{"compound": "trigonal CsInBiH", "space_group": "P3m1", "system": "under biaxial strain of -2% in the (0001) plane", "method": "vdW-DF-cx", "remark": "doubtful: the gap is so narrow that the bands may be crossed or inverted", "calculated smallest direct gap [eV]": 0.086}
{"compound": "orthorhombic RhCo₂Cu₂Al", "space_group": "Imm2", "method": "r2SCAN", "remark": "doubtful: the average over energy may be far from the value at the Fermi level itself, and can even change the other way", "density of states within about 0.2 eV of the Fermi level [states/eV per atom]": 0.697}
{"compound": "cubic tetramanganese nitride", "space_group": "Pm3̄m", "system": "uniaxial strain ∥ [111]: +1.6%, transverse dimensions constant", "method": "HSE06", "density of states within about 0.2 eV of the Fermi level [states/eV per atom]": 0.518, "spin polarisation near the Fermi level [%]": -80.20, "largest spin moment on one atom [μB]": 4.179, "expt.": "unstrained Mn4N (Pm-3m): ordered moment 3.8 μB (for Mn, 1a site)"}
{"compound": "orthorhombic Fr₃KBr₄", "space_group": "Cmmm", "method": "DD-r2SCANH", "calculated band gap [eV]": 6.69}
{"compound": "monoclinic Sr₂NiI", "space_group": "P2₁/m", "system": "lattice parameters set to Sr₂PtI values", "method": "r2SCAN", "density of states within about 0.2 eV of the Fermi level [states/eV per atom]": 0.507}
{"compound": "dimorphite (As4S3)", "space_group": "Pnma", "system": "+0.5% biaxial strain in the (001) plane", "method": "rev-vdW-DF2", "calculated band gap [eV]": 1.68}
{"compound": "orthorhombic Cd₄SeTeS₂", "space_group": "Amm2", "system": "under biaxial strain of -1.6% in the (100) plane", "method": "Stillinger-Weber (force field)", "energy relative to the unstrained cell [meV/atom]": 4.903, "mean in-plane stress, positive in tension [GPa]": -1.791}
{"compound": "IrCo2PdGa4", "space_group": "C2/m", "system": "C2/m order", "method": "r2SCAN", "density of states within about 0.4 eV of the Fermi level [states/eV per atom]": 0.341, "spin polarisation near the Fermi level [%]": 9.46, "largest spin moment on one atom [μB]": 1.287, "energy relative to the R-3m order [meV/atom]": 3.328}